DFT results

ScRh4CuGa2 in P4/mmm / r2SCAN / dNN(Rh–Cu): 2.58 Å / dNN(Rh–Ga): 2.58 Å / dNN(Sc–Rh): 2.66 Å